Calculated properties

methylated amorphous SiO2 with 2.8 Si-CH3/nm² and 1.4 OH/nm² (model of SiOCH), HCl adsorbed on a full inhibitor layer of acetic acid (bound by AcOH + OH* → C2H3O2* + H2O; 0.7 per nm²), 1.45 nm² cell | transition-state theory on r2SCAN+rVV10 (remark: this method missed its lab check on layers' densities and losses; one patch of a glass that a learned potential made; the slab may have a lower form) | Arrhenius Ea for molecular desorption at 250 °C: 0.30 eV | log10 of the prefactor of molecular desorption in s⁻¹ at 250 °C: 14.7 | log10 of the first-order rate constant for molecular desorption in s⁻¹ at 150 °C: 11.1 | log10 of the first-order rate constant for molecular desorption in s⁻¹ at 250 °C: 11.8 | log10 of the first-order rate constant for molecular desorption in s⁻¹ at 350 °C: 12.2 | log10 of the first-order rate constant for molecular desorption in s⁻¹ at 450 °C: 12.5